{"compound": "BaCsP₃", "space_group": "No. 12", "method": "r²SCAN+rVV10", "average electron effective mass [mₑ]": 1.10}
{"compound": "WLuO₄", "space_group": "No. 88", "method": "r²SCAN+U", "me* (DOS) [mₑ]": 7.2, "NC (300 K) [per cm³]": 4.9e+20, "ΔE to next CB (same spin) [eV]": 0.00, "hole effective mass mh* [mₑ]": 3.1, "DOS effective mass m*_DOS (holes) [mₑ]": 3.9, "valence-band effective DOS at 300 K [per cm³]": 1.9e+20}